Simulation summary

B3LYP-D4/C-PCM with no outer waters predicts that Co(CH<sub>2</sub>N<sub>5</sub>)(H<sub>2</sub>O)<sub>5</sub>²⁺ (aq) (octahedral, quintet, ligand bound by 1 ring N; ligand, in any protonation state: 5-aminotetrazolate) (remark: a ligand is largely a radical, so the oxidation state is only formal) has a highest harmonic wavenumber of 3826 cm-1.

B3LYP-D4/C-PCM with no outer waters gives the aqueous C<sub>3</sub>H<sub>5</sub>NO<sub>2</sub>S²⁻ ion (singlet; ligand, in any protonation state: L-cysteinate) a highest harmonic wavenumber of 3515 cm-1.

B3LYP-D4/C-PCM with no outer waters predicts that [Cu(CH<sub>3</sub>S)(H<sub>2</sub>O)<sub>2</sub>] dissolved in water (distorted T-shaped, singlet, ligand bound by 1 thiol S; ligand, in any protonation state: methanethiolate) has a highest harmonic wavenumber of 3841 cm-1.

B3LYP-D4/C-PCM with no outer waters gives [Sn(C<sub>2</sub>H<sub>3</sub>N<sub>3</sub>)(OH)(H<sub>2</sub>O)<sub>2</sub>]⁺(aq) (distorted seesaw, singlet, ligand bound by 1 ring N, protonated at ring N; ligand, in any protonation state: 1,2,4-triazole) a highest harmonic wavenumber of 3820 cm-1.

B3LYP-D4/C-PCM with no outer waters gives aqueous [Cu(C2H2N3)(H2O)5]⁺ (octahedral, doublet, ligand bound by 1 ring N; ligand, in any protonation state: 1,2,4-triazole) a highest harmonic wavenumber of 3842 cm-1.

B3LYP-D4/C-PCM with no outer waters predicts that aqueous [Pt(C3H4N2)(OH)(H2O)2]⁺ (square planar, singlet, ligand bound by 1 ring N, protonated at ring N; ligand, in any protonation state: pyrazole) has a highest harmonic wavenumber of 3782 cm-1.

B3LYP-D4/C-PCM with no outer waters predicts that Hf(OH)<sub>2</sub>(H<sub>2</sub>O)<sub>6</sub>²⁺ (aq) (dodecahedral, singlet) has a highest harmonic wavenumber of 3829 cm-1.

B3LYP-D4/C-PCM with no outer waters predicts that [Ir(NH<sub>3</sub>)<sub>3</sub>(H<sub>2</sub>O)<sub>3</sub>]4+ (solvent: water) (octahedral, doublet) has a highest harmonic wavenumber of 3741 cm-1.

B3LYP-D4/C-PCM with no outer waters predicts that [Ru(NH<sub>3</sub>)<sub>5</sub>(OH)]⁺(aq) (octahedral, singlet) has a highest harmonic wavenumber of 3786 cm-1.

B3LYP-D4/C-PCM with no outer waters predicts that aqueous C2H4O7P2⁴⁻ (singlet, protonated at alcohol O; ligand, in any protonation state: 1-hydroxyethane-1,1-diphosphonate) has a highest harmonic wavenumber of 3615 cm-1.

B3LYP-D4/C-PCM with no outer waters predicts that the [TiO(C<sub>2</sub>O<sub>4</sub>)(OH)<sub>2</sub>]²⁻ anion in water (distorted square pyramidal, singlet, ligand bound by 2 carboxyl O; ligand, in any protonation state: oxalate) has a highest harmonic wavenumber of 3819 cm-1.

B3LYP-D4/C-PCM with no outer waters gives aqueous [VOF5]²⁻ (octahedral, singlet) a highest harmonic wavenumber of 982 cm-1.

B3LYP-D4/C-PCM with no outer waters predicts that aqueous [VCl(H2O)5]²⁺ (octahedral, triplet) has a highest harmonic wavenumber of 3808 cm-1.

B3LYP-D4/C-PCM with no outer waters predicts that aqueous [CoCl(OH)(H2O)3] (trigonal bipyramidal, quartet) has a highest harmonic wavenumber of 3829 cm-1.

B3LYP-D4/C-PCM with no outer waters gives aqueous [TaOF(OH)4]²⁻ (octahedral, singlet) a highest harmonic wavenumber of 3822 cm-1.

B3LYP-D4/C-PCM with no outer waters gives the [Mn(OH)<sub>4</sub>(H<sub>2</sub>O)<sub>2</sub>]⁻ anion in water (octahedral, quintet) (remark: a structure keeps a stray imaginary mode) a highest harmonic wavenumber of 3840 cm-1.